Computed values

monoclinic Ag2SeS3 (space group Cc)
functional: r2SCAN shifted to the HSE06 gap
calculated onset–gap separation (E_onset − E_gap): 0.11 eV
E_onset (direct absorption, α = 10/μm): 2.67 eV
589 nm absorption coefficient due to k-conserving transitions: 0.00 per μm
η_max of an ideal 0.5 μm thick solar cell (direct transitions only): 14.3 %

orthorhombic FrNa2P (space group Pmmn)
functional: r2SCAN+rVV10 shifted to the HSE06 gap
calculated onset–gap separation (E_onset − E_gap): 0.30 eV
E_onset (direct absorption, α = 10/μm): 1.99 eV
589 nm absorption coefficient due to k-conserving transitions: 12 per μm
η_max of an ideal 0.5 μm thick solar cell (direct transitions only): 17.8 %

trigonal Rb2Sn2SbAs (space group P3m1)
functional: r2SCAN+rVV10 shifted to the HSE06 gap
calculated onset–gap separation (E_onset − E_gap): 0.07 eV
E_onset (direct absorption, α = 10/μm): 1.94 eV
589 nm absorption coefficient due to k-conserving transitions: 17 per μm
η_max of an ideal 0.5 μm thick solar cell (direct transitions only): 13.0 %

KScGeTe3 (space group P21/m)
functional: r2SCAN+rVV10 shifted to the HSE06 gap
calculated onset–gap separation (E_onset − E_gap): 0.18 eV
E_onset (direct absorption, α = 10/μm): 1.73 eV
589 nm absorption coefficient due to k-conserving transitions: 18 per μm
η_max of an ideal 0.5 μm thick solar cell (direct transitions only): 27.9 %

BiAuSnTe3 (space group P21/m)
functional: r2SCAN shifted to the HSE06 gap+SOC
calculated onset–gap separation (E_onset − E_gap): 0.22 eV
E_onset (direct absorption, α = 10/μm): 0.94 eV
589 nm absorption coefficient due to k-conserving transitions: 68 per μm
η_max of an ideal 0.5 μm thick solar cell (direct transitions only): 18.0 %

Rb2K2CdAs2 (space group R-3m)
functional: r2SCAN+rVV10 shifted to the HSE06 gap
calculated onset–gap separation (E_onset − E_gap): 0.72 eV
E_onset (direct absorption, α = 10/μm): 2.48 eV
589 nm absorption coefficient due to k-conserving transitions: 3.4 per μm
η_max of an ideal 0.5 μm thick solar cell (direct transitions only): 15.7 %

monoclinic Ba2Ag2SeS2 (space group C2/m)
functional: r2SCAN+rVV10 shifted to the HSE06 gap
calculated onset–gap separation (E_onset − E_gap): 0.20 eV
E_onset (direct absorption, α = 10/μm): 2.83 eV
589 nm absorption coefficient due to k-conserving transitions: 0.40 per μm
η_max of an ideal 0.5 μm thick solar cell (direct transitions only): 17.2 %

CoMn2O4 (space group P1)
functional: r2SCAN+U shifted to the HSE06 gap
calculated onset–gap separation (E_onset − E_gap): 0.05 eV
E_onset (direct absorption, α = 10/μm): 3.26 eV
589 nm absorption coefficient due to k-conserving transitions: 1.9 per μm
η_max of an ideal 0.5 μm thick solar cell (direct transitions only): 18.4 %

triclinic Ti2ON2 (space group P1)
functional: r2SCAN shifted to the HSE06 gap
calculated onset–gap separation (E_onset − E_gap): 0.47 eV
E_onset (direct absorption, α = 10/μm): 2.96 eV
589 nm absorption coefficient due to k-conserving transitions: 0.084 per μm
η_max of an ideal 0.5 μm thick solar cell (direct transitions only): 12.1 %

orthorhombic C2H2K2N8O5 (space group Pnna)
functional: r2SCAN+rVV10 shifted to the HSE06 gap
calculated onset–gap separation (E_onset − E_gap): 0.06 eV
E_onset (direct absorption, α = 10/μm): 3.69 eV
589 nm absorption coefficient due to k-conserving transitions: 0.00 per μm
η_max of an ideal 0.5 μm thick solar cell (direct transitions only): 10.8 %

GdCrVO6 (space group Cc)
functional: r2SCAN+U shifted to the HSE06 gap
calculated onset–gap separation (E_onset − E_gap): 0.06 eV
E_onset (direct absorption, α = 10/μm): 2.76 eV
589 nm absorption coefficient due to k-conserving transitions: 0.00 per μm
η_max of an ideal 0.5 μm thick solar cell (direct transitions only): 11.2 %

monoclinic Ag3UI2Cl6 (space group C2/m)
functional: r2SCAN+U shifted to the HSE06 gap
calculated onset–gap separation (E_onset − E_gap): 0.13 eV
E_onset (direct absorption, α = 10/μm): 2.13 eV
589 nm absorption coefficient due to k-conserving transitions: 7.8 per μm
η_max of an ideal 0.5 μm thick solar cell (direct transitions only): 21.2 %